Within PET-OMAD-S (machine-learned potential), K2PtBr6 (potassium hexabromoplatinate) in P4/mnc ((001) plane strained biaxially by +1.5%) is found to have an energy relative to the unstrained cell of 0.612 meV/atom and a mean in-plane stress, positive in tension of 0.205 GPa.

intermetallic LiPt3 in Pm-3m (in the ErPt3 lattice) was studied in PET-OMat-S (machine-learned potential), where its shear modulus (Hill average) equals 28.03 GPa, its Young's modulus (Hill average) equals 72.74 GPa, its elastic constant C11 equals 88.34 GPa, its elastic constant C12 equals 45.54 GPa, its elastic constant C44 equals 33.59 GPa and its Poisson's ratio (Hill average) equals 0.297.

magnesium metasilicate orthopyroxene (applied [010]–[001] shear of +1.5%) was studied in HSE, where its calculated band gap equals 6.68 eV. Experiment gives unstrained MgSiO3 (enstatite, Pbca) a band gap of 8.8 eV (300 K, normal-incidence specular reflectance).

Within PBEsol+SOC, CsCl-type neptunium monotelluride is found to have a magnetic moment of 2.16 μB per atom.

Within r²SCAN+rVV10+SOC, CaPdGa2Ge in I4mm is found to have a calculated band gap of 0.00 eV.

chalcopyrite cadmium tin phosphide in I-42d ((001) plane strained biaxially by -1.5%) was studied in r²SCAN, where its volume equals 25.2 Å³ per atom.

intermetallic CaZn3In in I4mm was studied in r²SCAN-L, where its density of states within about 0.2 eV of the Fermi level equals 0.421 states/eV per atom.

strontium vanadium manganese phosphide (SrVMnP2) in I-4m2 was studied in PET-OMat-S (machine-learned potential), where its shear modulus (Hill average) equals 38.77 GPa, its Young's modulus (Hill average) equals 94.45 GPa, its elastic constant C11 equals 93.53 GPa, its elastic constant C12 equals 29.67 GPa, its elastic constant C13 equals 38.27 GPa and its elastic constant C33 equals 105.8 GPa.

Al6OS2Se6 in Imm2 was studied in HLE16, where its electron effective mass equals 0.40 electron masses.

Within DFT-LDA, cesium rubidium tin iodide (CsRbSnI6) in P4_2/mmc is found to have a volume of 40.3 Å³ per atom.

Within r²SCAN+D3(BJ), 1T-HfTe2 in P-3m1 (+1.5% shear strain between [1-100] and [11-20]) is found to have a mean distance to the nearest neighbour of 2.871 Å, a shortest distance from Hf to its first shell of neighbours of 2.871 Å and a longest distance from Hf to its first shell of neighbours of 2.884 Å.

AsBi3Ca8O2 in Amm2 was studied in HSE, where its volume equals 25.8 Å³ per atom.